formula; symmetry; case; method; remark; result
zirconium disilicide (ZrSi2); #63; oxygen trapped by the silicon vacancy, lowest-energy Si site, O coordinated by 1 Si and 2 Zr; r²SCAN; -; "shortest O-Si interatomic distance 1.73 Å; shortest O-Zr interatomic distance 2.17 Å; distance from O to the nearest ideal Si lattice site (vacant) 0.87 Å"
bilayer of a-Al2O3 on top of a-In3GaZn2O8; -; "Al atom (bonded to 4 O at 1.77 to 1.82 Å; 2.1 Å from the defect's centre; 2.8 Å into the amorphous Al2O3 from the interface) at an O vacancy (charge +2; 3.3 Å into the amorphous Al2O3 from the interface) in a stack"; HSE06 ΔSCF; "atoms' shifts narrowly missed their lab check; one small model of the interface; includes a wider rearrangement of the stack; the frozen core made Al's shifts 12% off in test molecules"; Al 2p core-level shift relative to the same atom in the defect-free structure 0.98 eV
amorphous Ga-Zn oxide (Ga:Zn = 1:5); -; "Zn atom (bonded to 4 O; 3.68 Å from the defect) at an O vacancy holding one H (charge +1; as H on metal; the missing O was bonded to 1 Ga and 3 Zn; nearest metals Zn at 1.7 Å, Zn at 2.1 Å, Zn at 2.2 Å, Ga at 3.0 Å and Zn at 3.4 Å)"; r²SCAN; "not checked against measurements; a learned potential made the glass; without the cell's charged background, about 0.2 eV higher per unit of positive charge; with the core hole its sign may differ"; "Zn 1s binding energy shift without final-state effects, relative to the Zn average in the defect-free film 0.41 eV; initial-state zinc 1s core-electron binding energy minus that of the same atom without the defect 0.06 eV"
cubic boron nitride; -; Mg(B) center, net magnetization 1 μB (q = 0), 0 μB (q = -1); DD-r2SCAN; "from an extrapolated curve; such values missed their lab check"; "energy released on relaxing charge state 0 from the equilibrium geometry of charge state -1 to its own 0.42 eV; Huang–Rhys factor in charge state 0, starting from the geometry of charge state -1 3.7"